## film of crystalline copper on a-ZrO2
r2SCAN meta-GGA results
remark: a learned potential made the glass
metal work function after separation from the dielectric: 4.893 eV
work of separation with slabs frozen at the interface geometry: 0.722 J m-2

## film of largely disordered aluminum on a-HfO2, with 7 O/nm² at the interface
r2SCAN meta-GGA results
remark: a learned potential made the glass
metal work function after separation from the dielectric: 4.615 eV

## film of crystalline Ti3MoN4 on a-ZrO2
r2SCAN meta-GGA results
remark: a learned potential made the glass
metal work function after separation from the dielectric: 2.911 eV
work of separation with slabs frozen at the interface geometry: 2.086 J m-2

## crystalline W3TiN4 on amorphous ZrO2 with 2 O/nm² between them
r2SCAN meta-GGA results
remark: a learned potential made the glass
metal work function after separation from the dielectric: 4.869 eV
work of separation with slabs frozen at the interface geometry: 3.618 J m-2